GFN1-xTB (tight binding) run on 3R-molybdenum disulfide (R3m) (remark: doubtful: it relaxed to a cell whose proportions differ from the given one's by over 8%) finished: calculated min. direct gap = 1.379 eV
BEEF-vdW run on rhombohedral Sc₄AgNi₂Li (R-3m) finished: calculated band-gap energy = 0.0 eV
DFT-r2SCAN run on CsCdInP2 (C2/m) finished: average electron effective mass = 0.18 m0
PBEsol+DMFT run on inverse Heusler Fe₂CoSi (F-43m), +3% (001) biaxial strain, out-of-plane dimension fixed finished: calculated band-gap energy = 0.0 eV
rSCAN run on tetragonal V₂Ir₃Zn (P4/mmm), under 1.5 GPa pressure finished: calculated band-gap energy = 0.0 eV
PBEsol+D3 run on rhombohedral SrAsH (R3m), under biaxial strain of -0.75% in the (0001) plane finished: average electron effective mass = 0.34 m0
PET-MAD-S 1.6 (machine-learned potential) run on trigonal In₂GeSTe₂ (P3m1) finished: C44 = 21.08 GPa, ν_VRH = 0.257, aggregate compressional wave velocity VP = 2.993 km s⁻¹, speed of sound (shear waves, polycrystal) = 1.711 km s⁻¹, Debye temperature (elastic) = 187.9 K
PBEsol+D3 run on monoclinic Ge₂H₂Cl₄ (P2₁/c) finished: calculated band-gap energy = 3.6 eV